Simulation summary

With LAK, we obtain for MgFeO2 (P4/mmm, no. 123) a density of states within about 0.4 eV of the Fermi energy of 0.499 states/eV per atom, a near-EF spin polarization of -100 % and a maximum local spin moment of 3.685 μ_B. With PBEsol, we obtain for Sc2Co3CuAu3 (Cm, no. 8) (remark: doubtful: the cell and its end members may not have kept one structure) a ΔE_mix vs. Fmmm Sc2Co3Cu4 and Fmmm Sc2Co3Au4 of -15.36 meV/atom. With r2SCAN, we obtain for a Fe substitutional on Mo (Fe_Mo) (15-fold site) in Mo4Ni3 (Cmmm, no. 65) (1 in every 16 substituted) (remark: doubtful: the cells may be in different spin or electronic states, so their differences needn't come from the stated change) a density of states within about 0.4 eV of the Fermi energy of 0.953 states/eV per atom. With optPBE-vdW, we obtain for a neutral H vacancy in K2MgCoH6 (P-3) (30-atom cell) a density of states within about 0.4 eV of the Fermi energy of 0.234 states/eV per atom. With r2SCAN, we obtain for V12SnGe3 (Pmmm, no. 47) a lattice parameter along the a axis of 4.767 Å, a b lattice parameter of 4.811 Å and a unit-cell edge length c of 9.567 Å. Calculations on the (110) surface of CaLaZnIn (F-43m) (5.3 Å film) with PBEsol yield a work function of 3.1 eV. Calculations on Ti4Co3Pd (R-3m, no. 166) with MACE-MPA-0 (machine-learned potential) yield a K0 of 154 GPa. With HSE06, we obtain for the (010) surface of NiV2Se4 (C2/m) (5.0 Å film) a work function of 5.3 eV. With PBEsol+SOC, we obtain for a MnFe4Ni5(110) slab (P4/m, no. 83) (slab thickness = 3.9 Å) a work function of 4.3 eV. With LDA, we obtain for an In substitutional on Pd (In_Pd) (4-fold site) in La2Pd3IrSn4 (C222, no. 21) (1 in every 9 substituted) a density of states within about 0.4 eV of the Fermi energy of 0.579 states/eV per atom. Calculations on SrCrMn2F8 (Cmmm, no. 65) with HSE06 (remark: not the ground state) yield a net spin moment of 1.2 Bohr magnetons per atom. Calculations on a Pb substitutional on Al (Pb_Al) in La6Al2NO (Fm-3m, no. 225) (1 in every 8 substituted) with r2SCAN yield a density of states within about 0.4 eV of the Fermi energy of 0.524 states/eV per atom.